Simulation summary

Formula	Space group	Theory	Remark	E_mix (ref. Rb2CdCl2Br2 and K2CdCl2Br2, both I4/mmm) [meV per atom]
Br4Cd2Cl4KRb3	Amm2	HSEsol	doubtful: it includes the strain energy of another functional's geometry	0.615